DFT results

BaAuGa3 (I4mm) was studied in r2SCAN, where its permittivity at 633 nm (ε1) equals -10 and its permittivity at 633 nm (ε2) equals 14. Rb3(AsF6)F (P4/mbm) was studied in r2SCAN, where its volume equals 17.8 Å³ per atom. Within r2SCAN, PdCuAl3 (P3m1) is found to have a colour CIELAB (L*) of 77, a colour CIELAB (a*) of -4, a colour CIELAB (b*) of 0.00 and a colour CIELAB (C*) of 4. Cs2ZnFe3F12 (C2/m) was studied in r2SCAN+U, where its volume equals 15.9 Å³ per atom. Within r2SCAN, CaHfF6 (Cmme) is found to have a nearest neighbours (Hf–F) of 2.01 Å and a nearest neighbours (Ca–F) of 2.30 Å. Within r2SCAN+rVV10, N (R-3c) is found to have an electron mass (in the ab plane) of 10 m_e and an electron mass (along c) of 1.7 m_e. BaVO3 (Cm) was studied in r2SCAN+U, where its electron density of states mass equals 1.1 m_e, its effective density of conduction states at 300 K equals 2.9e+19 per cm³, its distance to the next conduction band of its spin equals 0.19 eV, its distance to the conduction bottom of the other spin equals 0.11 eV, its hole mass equals 2.6 m_e and its hole density of states mass equals 5.0 m_e. C9H8BrN3O (P-1) was studied in r2SCAN+rVV10 shifted to the HSE06 gap, where its refractive index at 589 nm (at 28° from a) equals 1.56, its refractive index at 589 nm (at 14° from b) equals 1.82 and its refractive index at 589 nm (at 21° from c) equals 2.23. Within r2SCAN+U, Rb2MnSbF6 (I4/mmm) is found to have a volume of 19.0 Å³ per atom. Li2TlVSe4 (I-42m) was studied in r2SCAN+rVV10 shifted to the HSE06 gap, where its computed onset above band gap equals 0.00 eV, its onset of direct absorption at 10 per μm equals 1.56 eV, its direct absorption at 589 nm equals 22 per μm and its efficiency of an ideal solar cell 0.5 μm thick by direct absorption equals 32.6 %. Within r2SCAN, RbCr3S5 (C2/m) is found to have a mean electron effective mass of 3.10 electron masses. Zr2Rh2BiAs (Pm) was studied in r2SCAN, where its energy above hull equals 35 meV/atom, its cohesive energy equals 5.54 eV/atom, its density equals 9.16 g/cm³ and its formation energy with spin-orbit coupling equals -0.942 eV/atom. Mg4NiGa3 (Pmm2) was studied in r2SCAN, where its wavelength (dip in reflectance) equals 550 nm and its reflectance (dip in reflectance) equals 63 %. Within r2SCAN, TlVO3 (Pbcm) is found to have a mean Bader basin volume (Tl) of 27.1 Å³, a mean Bader basin volume (V) of 7.7 Å³ and a mean Bader basin volume (O) of 16.2 Å³. Within r2SCAN, CaMnCuC (P4/nmm) is found to have an interband ε2 (0.5 eV) of 40, an interband ε2 (0.75 eV) of 49, an interband ε2 (1 eV) of 25, an interband ε2 (1.25 eV) of 18, an interband ε2 (1.5 eV) of 16 and an interband ε2 (2 eV) of 13. Within r2SCAN, NiAuZn6 (C2/m) is found to have an electrons per atom (filled shells, Ni 3d) of 9.1, a band centre from the Fermi level (filled shells, Ni 3d) of -1.53 eV, an electrons per atom (filled shells, Au 5d) of 9.8, a band centre from the Fermi level (filled shells, Au 5d) of -5.34 eV, an electrons per atom (filled shells, Zn 3d) of 10 and a band centre from the Fermi level (filled shells, Zn 3d) of -7.80 eV.